Computed values

Formula & Space group & System & Method & Result & experiment \\
\hline
Heusler Ru2TiGa & - & - & r2SCAN meta-GGA & ρ 9.54 g/cm³; energy relative to competing phases -15 meV atom⁻¹; cohesive energy 5.70 eV atom⁻¹; total density of states (TDOS) at E_F 0.79 per eV per atom & - \\
AcNiSn & Pnma, No. 62 & - & r2SCAN meta-GGA & average vacancy-set energy 1.14 eV & - \\
(110)-oriented Ga2GeTe surface & I-42d, No. 122 & - & the study of adsorption in HSE06 (starting from r2SCAN+rVV10's structures) & HSE06-calculated hydrogen adsorption energy ΔE_H 0.13 eV & - \\
(310)-oriented body-centered cubic V surface & - & - & r2SCAN meta-GGA & γ_surf 2.69 J/m2 & V (bcc, Im-3m): mean surface energy = 2.5 J/m² \\
zinc blende BeTe & - & vacancy on the Te sublattice & the study of a defect in DD-RSH-CAM (with r2SCAN's lattice and size correction) & donor ionisation energy E_C − E_D calculated with DD-RSH-CAM 1.31 eV; defect acceptor level above the VBM (DD-RSH-CAM) 2.39 eV; deepest defect level from the nearest band edge (DD-RSH-CAM) 1.45 eV & - \\
InRuO4 & I41md & - & r2SCAN meta-GGA & largest local moment 1.39 Bohr magnetons; saturation magnetisation μ_0M_s 0.00 T; energy of the lowest non-ferromagnetic order relative to the ferromagnetic state -114 meV per magnetic atom & - \\
Bi2Ti4O11 & C2/m, No. 12 & - & HSE06+D3 & formation enthalpy -2.63 eV atom⁻¹ & - \\
Bi2(SeO4)(TeO3)2 & C2/c, No. 15 & - & r2SCAN meta-GGA & ρ 6.49 g/cm³; energy relative to competing phases 21 meV atom⁻¹; cohesive energy 3.79 eV atom⁻¹ & density = 6.807 g/cm³ (calculated from unit cell, X-ray) \\